Simulation summary

Task: estimate the B3LYP-D4/C-PCM result for the first transition state in the aqueous cleavage of the Si-H bond of Si(SiH3)(OH)2-H (a cluster model of silicon) by water (3 further explicit waters, in pure water, associative path; at this point: Si-O forms and 2 H transfers).
Answer: Si-H distance (bond to the leaving group) 1.561 Å, magnitude of the imaginary frequency 637 cm-1, Si-O distance (forming bond) 1.803 Å and angle between the forming bond and the bond to the leaving group 177 degrees

Task: estimate the ωB97X-D3(BJ) result for the gas-phase silylation SiH(N(CH3)2)3 + SiH4 → CH3N(CH3)Si(N(CH3)2)(SiH3)N(CH3)CH3 + H2.
Answer: Si-H distance (reacting bond in the first reactant) 1.49 Å, Si-H Mayer bond order (reacting bond in the first reactant) 0.97, Hirshfeld charge on the Si in the first reactant 0.41 e, H-Si distance (reacting bond in the second reactant) 1.48 Å and H-Si Mayer bond order (reacting bond in the second reactant) 0.96

Task: estimate the ωB97X-D3(BJ) result for TS(RhCl(CO)₂ + SiH₄ → RhH(SiH₃)Cl(CO)₂, gas-phase oxidative addition) (step 2 of the 2-step path with 2S+1 = 1).
Answer: Si-H distance (bond that the reaction breaks) 2.44 Å, Si-H Mayer bond order (bond that the reaction breaks) 0.08, Rh-Si distance (bond that the reaction forms) 2.30 Å, Rh-Si Mayer bond order (bond that the reaction forms) 0.95, Rh-H distance (bond that the reaction forms) 1.56 Å and Rh-H Mayer bond order (bond that the reaction forms) 0.84

Q: What does B3LYP-D4/C-PCM give for the first transition state in the aqueous cleavage of the Si-H bond of Si(OH)F2-H by water (3 further explicit waters, in pure water, associative path; at this point: Si-O forms)?
A: The Si-H distance (bond to the leaving group) is 1.460 Å, the magnitude of the imaginary frequency is 100 cm-1, the Si-O distance (forming bond) is 2.300 Å and the angle between the forming bond and the bond to the leaving group is 77 degrees.